First-principles data

bare Ru(0001) surface, (1,3-cyclohexadiene)(p-cymene)ruthenium adsorbed on a full inhibitor layer of acetylacetone (enol) (bound by Hacac → C5H7O2* + ½ H2; 2.5 per nm²), surface cell area 1.57 nm² | transition-state theory on rev-vdW-DF2//r2SCAN+rVV10 (remark: not checked against measurements; with estimated vibrations) | Arrhenius activation energy of molecular desorption (250 °C) 0.78 eV | log10 of the rate constant of molecular desorption in s⁻¹ (150 °C) 9.6 | log10 of the rate constant of molecular desorption in s⁻¹ (250 °C) 11.4 | log10 of the rate constant of molecular desorption in s⁻¹ (350 °C) 12.6
gas-phase protolysis Ru(EtCp)(dmpd) + HI → Ru(EtCp)I + Hdmpd, Hdmpd: 2,4-dimethyl-1,3-pentadiene, dmpd: 2,4-dimethylpentadienyl | PBE0-D3(BJ)//ωB97X-D3(BJ) (remark: the same calculation in ωB97M-V missed its lab check on activation energies; a far lower saddle may exist) | transition-state enthalpy at 298 K (relative to the separated reactants, singlet path, step 2 of 2) 6.7 kJ/mol